* a 3-layer stack of InSe in AbbA BccB AbbA stacking, sites lettered from the bottom, anions in capitals, doped by two symmetric gates, carriers at 300 K, atoms held fixed: rev-vdW-DF2 with spin-orbit coupling (remark: not checked against measurements) fraction of the 2DHG in layer 1 from the bottom at sheet density p<sub>s</sub> = 0.3×10¹³ cm⁻² 0.27, fraction of the 2DHG in layer 2 from the bottom at sheet density p<sub>s</sub> = 0.3×10¹³ cm⁻² 0.47, fraction of the 2DHG in layer 3 from the bottom at sheet density p<sub>s</sub> = 0.3×10¹³ cm⁻² 0.27, fraction of the 2DEG in layer 1 from the bottom at sheet density n<sub>s</sub> = 0.3×10¹³ cm⁻² 0.32, fraction of the 2DEG in layer 2 from the bottom at sheet density n<sub>s</sub> = 0.3×10¹³ cm⁻² 0.37, fraction of the 2DEG in layer 3 from the bottom at sheet density n<sub>s</sub> = 0.3×10¹³ cm⁻² 0.32